Simulation summary

Formula & Space group & Case & Functional & Spectral weight on magnetic ions normalised to the total at the poorer edge of the DMFT energy gap, assigned 0 if there is no gap or a broad band sets it [%] \\
\hline
Mn2NbSi & Fm-3m & double counting: fixed, bands: r2scan, kelvin: 600 & r²SCAN+DMFT at 600 K with a fixed double counting & 0.00 \\
IrMn2Pd & P4/mmm & double counting: fixed, kelvin: 600 & r²SCAN+DMFT at 600 K with a fixed double counting & 0.00 \\
O23Sr8V8 & I4/mmm & double counting: fixed, bands: r2scan, kelvin: 600 & r²SCAN+DMFT at 600 K with a fixed double counting & 0.00 \\
CrMg3N6Ti2 & P2/c & double counting: following, bands: pbesol, kelvin: 600 & PBEsol+DMFT at 600 K & 0.00 \\